First-principles data

oxygen interstitial (O_i) in amorphous InGaZnO4, site with a peroxo group for q = 0, binding Ga (1.91 Å) and In (2.13 Å) through one O, and two In (2.19, 2.33 Å) through the other
functional: HSE06 (relaxed in HSE06)
remark: a learned potential made the glass; not checked against measurements, and a related check on crystals missed; one site in one model
transition level below conduction band (0/-1): 0.70 eV
transition level above valence band (0/-1): 1.93 eV